monoclinic Rb₂SrCaAsP [Pm, #6], uniaxial strain ε = -1.5% along [100] by r2SCAN meta-GGA → electron band mass 0.27 m_0
rhombohedral Al₂PAs [R3m, #160] by r2SCAN meta-GGA (remark: doubtful) → electron band mass 0.32 m_0
monoclinic C₆H₉N₃S₂ [P2₁, #4], -1.2% equibiaxial strain in (001) by HSE06+D3(BJ) → electron band mass 2.41 m_0
orthorhombic CO₂ [Pbcn, #60] by r2SCAN+D3(BJ)-ATM → electron band mass 0.71 m_0
wurtzite-derived Mg₂PN₃, -2.4% equibiaxial strain in (100) by mBEEF → electron band mass 0.42 m_0
β-FeSi₂, -1% equibiaxial strain in (010) by DFT (PBEsol) (remark: doubtful: two programs disagree under PBEsol) → electron band mass 4.79 m_0
triclinic C₁₆H₈N₂ [P-1, #2], under 3 GPa pressure by SCC-DFTB+LJ (tight binding) (remark: doubtful) → electron band mass 5.85 m_0
monoclinic AsSe₂ [C2, #5] by rev-vdW-DF2 (remark: doubtful: it relaxed to a cell whose proportions differ from the given one's by over 8%) → electron band mass 0.19 m_0
cubic SnHg₃S₄ [P-43m, #215] by BLYP → electron band mass 0.32 m_0
LaAlGa2O6 [R-3] by HSE06 hybrid DFT → electron band mass 0.42 m_0
tetragonal MgPbHg₂Te₄ [I-42m, #121] by optB88-vdW → electron band mass 0.26 m_0
cubic SnS₂ [Fd-3m, #227] by HSE06 hybrid DFT → electron band mass 0.42 m_0